Calculated properties

[r2SCAN+rVV10] hydroxylated (0001) surface of α-quartz SiO2 with 9.7 geminal silanol groups nm⁻², etch step (*O)2SiF2 + HF(g) → (*O)SiF3 + *OH (HF breaking the Si-O back bond, with a neighbouring group of the surface as the proton's relay), lateral cell area of 1.44 nm² (remark: this method missed its lab check on barriers; a higher saddle may lie on the way; the saddle covers only a later part of the step): activation energy from the adsorbed state = 1.16 eV